DFT results

HSE run on alpha-quartz SiO2 [P3221], Mg on Si's site next to a vacancy of O, charge -1, spin 1/2, about C1 symmetry, nucleus: Mg with 3 O at 1.82 to 1.85 Å, part of the defect, 3.22 Å from the atom with the most spin (remark: the isotropic part lacks core polarization) finished: isotropic ²⁵Mg hyperfine coupling a = -2.78 MHz, axial ²⁵Mg hyperfine coupling b (A∥ = a + 2b) = -0.79 MHz
DD-PBE0 on HSE06 geometries run on magnesium monoxide, interstitial H atom (H_i), charge 0, spin 1/2, about Td symmetry, nucleus: Mg with 1 H at 1.87 Å and 6 O at 2.08 to 2.19 Å, 1.87 Å from the atom with the most spin, mean of 4 alike (remark: this charge is never the stable one; the isotropic part lacks core polarization) finished: isotropic ²⁵Mg hyperfine coupling a = 2.28 MHz, axial ²⁵Mg hyperfine coupling b (A∥ = a + 2b) = -0.74 MHz